rock-salt GeSe (Fm-3m, cubic) by rev-vdW-DF2 => G$_{Hill}$ 43.42 GPa, VRH-averaged elastic modulus E 104.1 GPa, elastic constant C$_{11}$ 158.8 GPa, elastic constant C$_{12}$ 6.98 GPa, elastic constant C$_{44}$ 29.33 GPa, Voigt-Reuss-Hill Poisson ratio ν$_{VRH}$ 0.199